crystal & space group & case & functional & remark & result \\
\hline
GaAlP2 & R3m & at 4.5 GPa & r2SCAN & - & V/N 19 Å3/atom \\
Al2Sn2Se3S & Fmm2 & -4.5% uniaxial strain along [010], other dimensions held & PET-OMat-S (machine-learned potential) & - & frequency of the lowest Γ-point optical mode (negative values denote imaginary frequencies) 45.94 cm⁻¹ \\
Ga$_{3}$V$_{2}$Ti & Cmmm & -2.4% uniaxial strain along [010] & PET-OMAD-S (machine-learned potential) & without LO-TO splitting & top zone-centre optical mode 305 cm⁻¹ \\
CdRbPBr$_{3}$Cl$_{3}$ & P1 & - & PBEsol & - & computed energy band gap 2.7 eV \\